Calculated properties

compound	space group	method	remark	formation energy [eV per atom]
ordered Ta0.25Nb0.75Mo	Pmmm, #47	WC	doubtful: it includes the strain energy of another functional's geometry	-0.14